[r²SCAN] C36 ZrFe2 (space group No. 194): 4d-projected electron count per Zr site in the occupied bands = 3.2, occupied Zr 4d band center relative to the Fermi level = -2.29 eV, 3d-projected electron count per Fe site in the occupied bands = 6.7, occupied Fe 3d band center relative to the Fermi level = -2.57 eV